Computed values

## InGaP2 in P-42c, no spin
r²SCAN results
density: 4.47 g/cm³
cohesive energy: 3.43 eV/atom

## monoclinic AsCdLa2P3 in #4
r²SCAN results
density: 5.41 g/cm³
energy above competing phases: 56 meV/atom
cohesive energy: 4.21 eV/atom

## hexagonal Be2Cu3SiTh3 in #189
r²SCAN results
density: 8.91 g/cm³
cohesive energy: 4.86 eV/atom
states at Fermi level: 0.649 per eV per atom

## hexagonal C8ITe7Zr16 in #187
r²SCAN results
density: 7.30 g/cm³
energy above competing phases: 23 meV/atom
cohesive energy: 6.30 eV/atom
states at Fermi level: 0.27 per eV per atom